Computed values

We ran r2SCAN on HSE06 geometries on a vacancy on the O sublattice in rutile TiO2 (charge +1, spin 1/2, about Cs symmetry, nucleus: Ti with 6 O at 1.87 to 2.02 Å, 2.82 Å from the atom with the most spin) (remark: hardly checked against measurements for such a metal; the defect's images may have set the spin's place; much of the isotropic part may be the PAW potential's error; its structure isn't quite that of the measured centre; the orbital term is left out, and may be large; in a test radical the isotropic part was over 25% off the all-electron value) and found that its isotropic part of the ⁴⁷Ti hyperfine tensor is 1.83 MHz.